Compound & Space group & Case & Theory & Remark & Result \\
\hline
loss of Cl⁻ from WClBr on gas-phase electron attachment to leave neutral WBr & - & - & B2GP-PLYP-D3(BJ)//ωB97X-D3(BJ) & not checked against measurements; a ground state's spin is unsure & thermochemical threshold at 0 K 1.07 eV \\
monoclinic HfO2 & P21/c & Sn on Hf's site next to interstitial N, charge +3, C1 symmetry, local vibrational mode: the highest of 2 & RPBE at r2SCAN's lattice & its lab check passed, but had no case like this; the structure may be metastable in r2SCAN & ω$_{harm}$ (96-site cell, 1 k-point) 1009 cm-1 \\
otherwise clean Si(001)-2×1 under −3.0% in-plane strain & - & reaction H* + H* → H2(g) (recombinative desorption) at neighbouring atoms of two dimers in one row (Si-H and Si-H), 2.22 nm² surface cell & r2SCAN+rVV10 & this method missed its lab check on barriers; a state with two lone dangling bonds may have a lower, spin-polarized form & E$_{act}$ 2.04 eV; reverse activation barrier measured from the adsorbed final state 0.31 eV \\
first transition state in the aqueous cleavage of the Si-Si bond of SiH2(OH)-Si(SiH3)3 (a cluster model of silicon) by F⁻ & - & 3 further explicit waters, etchant at 1 mol/L, associative path; at this point: Si-F forms & B3LYP-D4/C-PCM & - & interatomic distance r(Si-Si) for the bond to the departing group 2.348 Å; imaginary frequency magnitude 101 cm-1; r(Si–F, forming) 2.162 Å; angle θ between the incipient bond and the bond to the leaving group (LG) 82 degrees \\
gas-phase ligand exchange RhCp(CO)2 + Al(CH3)3 → Rh(CH3)(CO)2 + Al(CH3)2Cp & - & - & r2SCAN-D4//ωB97X-D3(BJ) & not checked against measurements & Δ$_r$H(298 K) 150.2 kJ/mol \\
gaseous GaMeI & - & name: iodo(methyl)gallium & ωB97M-V without VV10//ωB97X-D3(BJ) & not checked against measurements & orientationally averaged static electronic polarizability 13.0 Å^3 \\
indium gallium oxide (amorphous, 1 In per 1 Ga) & - & O atom (bonded to 2 In and 1 Ga; 3.20 Å from the defect) at an O vacancy holding one H (charge +1; as H on metal; the missing O was bonded to 2 In and 1 Ga; nearest metals In at 1.8 Å, In at 2.0 Å, Ga at 2.8 Å, In at 3.6 Å and Ga at 3.7 Å) & r2SCAN & such values missed their lab check; a learned potential made the glass; includes a lasting rearrangement of the glass & C_Q (e²qQ/h) of ¹⁷O 5.28 MHz; EFG asymmetry parameter η 0.52 \\
HCHO adsorbed on Si-terminated PtSi(011) (axes b < a < c) & - & - & detailed balance with unit sticking on rev-vdW-DF2 & this method missed its lab check on binding energies & log10(k$_{des}$/s⁻¹) at 200 °C -3.0; log10(k$_{des}$/s⁻¹) at 300 °C 0.5; log10(k$_{des}$/s⁻¹) at 400 °C 2.9 \\
wurtzite BeO & P63mc & Li on Be's site, charge -1, no free-carrier scattering, 1e20 defects/cm³, averaged over directions & HSE06 (partly with r2SCAN force constants) + T-matrix and Boltzmann transport & the same calculation in r2SCAN missed its lab check on dopants that give free carriers; the defect's scattering is probably a little low & κ$_L$ (300 K, boundary MFP 20 nm) 49.0 W/mK; κ$_L$ (300 K, boundary MFP 100 nm) 117 W/mK; κ$_L$ (300 K, boundary MFP 1000 nm) 199 W/mK \\
L12 Al$_3$Sc & Pm$\bar{3}$m, No. 221 & silicon-for-scandium substitution (SiSc) & PBEsol & not checked against measurements & V$_{rel}$ -0.8 Å^3; rate of change of formation energy with (001) in-plane biaxial tensile strain 7 meV/%; dE_f/dε (uniaxial stress ∥ [100], tensile ε > 0) 3 meV/% \\
α-In$_2$Se$_3$/α-In$_2$Se$_3$ bilayer (top layer fourfold side down, bottom layer fourfold side up, stacking AcBbA BcCaB) & - & stacking listed bottom to top, anions in uppercase, symmetric dual-gate doping, electronic temperature 300 K, fixed atomic positions & LDA & not checked against measurements & fraction of the 2DHG in layer 1 from the bottom at sheet density p$_s$ = 3×10¹³ cm⁻² 0.48; fraction of the 2DHG in layer 2 from the bottom at sheet density p$_s$ = 3×10¹³ cm⁻² 0.52; fraction of the 2DHG in layer 1 from the bottom at sheet density p$_s$ = 1×10¹³ cm⁻² 0.46; fraction of the 2DHG in layer 2 from the bottom at sheet density p$_s$ = 1×10¹³ cm⁻² 0.54; fraction of the 2DHG in layer 1 from the bottom at sheet density p$_s$ = 0.3×10¹³ cm⁻² 0.41; fraction of the 2DHG in layer 2 from the bottom at sheet density p$_s$ = 0.3×10¹³ cm⁻² 0.59 \\
vacancy-compensated Y-doped Pca2₁ Hf$_{0.5}$Zr$_{0.5}$O$_2$, Y on 6.25% of cation sites and vacancies on 1.56% of O sites & - & in-plane cell vectors of the polar phase's (111) plane scaled by +2% biaxial strain, own orientation of lowest energy, one special quasi-random Hf$_{15}$Zr$_{15}$Y$_2$O$_{63}$ cell & r2SCAN+rVV10 & - & Bader charge of Y (average) 2.25 e; Bader charge of Hf (average) 2.73 e; Bader charge of Zr (average) 2.69 e; Bader charge of O (average) -1.36 e \\
α-Al$_2$O$_3$ & R$\bar{3}$c, No. 167 & ruthenium-for-aluminum substitution (RuAl), overall spin moment 2 μB when the defect charge is +1, 1 μB when it is 0 & r2SCAN & such values missed their lab check & Franck–Condon energy E$_{FC}$ in final charge state +1, from the ground-state geometry of initial charge state 0 0.95 eV; electron–phonon coupling strength (Huang–Rhys factor) in charge state +1, from the geometry of charge state 0 11; effective mode energy in charge state +1, one-dimensional +1/0 configuration coordinate 77 meV; Franck–Condon energy E$_{FC}$ in final charge state 0, from the ground-state geometry of initial charge state +1 0.98 eV; electron–phonon coupling strength (Huang–Rhys factor) in charge state 0, from the geometry of charge state +1 11; effective mode energy in charge state 0, one-dimensional +1/0 configuration coordinate 79 meV \\
amorphous indium gallium zinc oxide with an atomic ratio of In:Ga:Zn = 4:2:3 & - & Ga atom (bonded to 5 O; 3.82 Å from the defect) at an O vacancy holding one H (charge +1; as H on metal; the missing O was bonded to 2 In and 1 Ga; nearest metals Ga at 1.6 Å, In at 2.1 Å, In at 2.9 Å, In at 3.1 Å and Ga at 3.2 Å) & r2SCAN & not checked against measurements; a learned potential made the glass; without the cell's charged background, about 0.2 eV higher per unit of positive charge; with the core hole its sign may differ & Ga 1s binding energy shift in the initial-state approximation, relative to the Ga mean in the pristine film -0.32 eV; Ga 1s BE shift (initial state only, same atom, defective minus pristine) -0.06 eV \\
gas-phase dissociative ionization e⁻ + TiCl4(PMe3) → TiCl3(PMe3) + Cl⁺ + 2 e⁻ & - & - & ωB97M-V//ωB97X-D3(BJ) & not checked against measurements & thermochemical threshold at 0 K 16.00 eV \\
gas-phase dissociative ionization e⁻ + FeCp(SiH3)(CO) → FeCp(CO) + SiH3⁺ + 2 e⁻ & - & - & ωB97M-V//ωB97X-D3(BJ) & not checked against measurements & thermochemical threshold at 0 K 10.00 eV \\
gas-phase ion-pair formation e⁻ + HfCp(OH) → Hf(OH)⁺ + Cp⁻ + e⁻ & - & - & r2SCAN-D4//ωB97X-D3(BJ) & not checked against measurements & thermochemical threshold at 0 K 9.03 eV \\
amorphous InGaZnO4 of low density (5.53 g/cm³) & - & Zn atom (bonded to 4 O at 1.86 to 2.06 Å), defect-free, quenched sample 3 & r2SCAN & such values missed their lab check; a learned potential made the glass & ⁶⁷Zn quadrupole coupling C_Q (eQV_zz/h) -28.0 MHz; EFG asymmetry parameter η 0.48 \\
Si occupying one Hf site in a monoclinic HfO$_2$(010) stack with W(110) top and bottom electrodes and extra O at an areal density of 5.6 nm⁻² & - & z = 2.0 Å from the electrode's outer plane, interface 1, 6 O coordination, 9.4×10¹³ cm⁻² & HSE06 & one site in one model; includes another atom's leaving its site & number of electrons the electrode gains from the defect, from Bader analysis -0.48; silicon Bader charge 2.31 e \\
interstitial H near the a-Al$_2$O$_3$/a-SiO$_2$ interface & - & amorphous Al$_2$O$_3$ layer, 2.1 Å away from interface 1, bonded to 1 oxygen when the charge is +1 and to 2 aluminum when it is -1 & HISS & one site in one model; a metastable level in HSE06; its depth differs with its charge; the same calculation in HSE06 missed its lab check & +1/0 CTL referenced to the VBM of amorphous Al$_2$O$_3$ 5.65 eV; 0/-1 CTL referenced to the VBM of amorphous Al$_2$O$_3$ 2.60 eV \\
α-cristobalite SiO2(101) with 4.9 single silanols per nm² & - & reaction O-[C3H9Si]* + Ru(EtCp)2 → O-Ru(EtCp)* + [C3H9Si]EtCp (Ru(EtCp)2 = bis(ethylcyclopentadienyl)ruthenium) at a full inhibitor layer of (dimethylamino)trimethylsilane (bound by SiMe3(NMe2) + H* → SiC3H9* + C2H7N; 2.5 per nm²), less one molecule per cell,, 1.63 nm² cell, gas at 10 Pa & transition-state theory on HSE06-D3(BJ)//r2SCAN+rVV10 & not checked against measurements; a higher saddle may lie on the way; from a constrained structure, not a true saddle; with estimated vibrations & log10 of the first-order rate constant for reaction of the adsorbed species, in s⁻¹, at 250 °C -26.6 \\
gaseous Al2(OSiMe3)2Cl4 in the saturated vapor over solid Al2(OSiMe3)2Cl4 & - & molecular crystal, space group P21/c, 2 formula units per primitive cell & r2SCAN-D4//rev-vdW-DF2 & the same calculation in rev-vdW-DF2 missed its lab check on differences between like compounds; melting and decomposition are ignored; this method overstates metal-organics' vapor pressures, on average over tenfold & gas-phase mole fraction at the 1 Torr saturation temperature 1 \\
the reaction CH3C(CH2)CH3* → CH3C(CH)CH3* + H* on Al/Co-terminated CoAl(110) & - & - & harmonic transition-state theory on r2SCAN+rVV10//rev-vdW-DF2 & the same calculation in rev-vdW-DF2 missed its lab check on barriers; the slab's lower magnetic state isn't used & log₁₀ of the forward rate constant k$_f$ (s⁻¹) at 200 °C 10.7; log₁₀ of the forward rate constant k$_f$ (s⁻¹) at 300 °C 11.2; log₁₀ of the forward rate constant k$_f$ (s⁻¹) at 400 °C 11.6; 300 °C reverse rate constant per site at unit coverages, log10(k/s⁻¹) 8.2; reactive sticking coefficient at 300 °C (log10) 0.0 \\
aqueous species Ni(C$_5$H$_7$O$_2$)(H$_2$O)$_4$⁺ & - & octahedral, triplet, ligand bound by 2 carbonyl O; ligand, in any protonation state: acetylacetonate & B3LYP-D4/C-PCM with 12 explicit outer waters & - & mean bond length from Ni to the ligand's carbonyl O 2.032 Å; average Ni–O distance to the coordinated water molecules 2.123 Å; number of H-bonds donated to outer-shell waters 8; n$_{HB}$ accepted from outer-shell waters 6 \\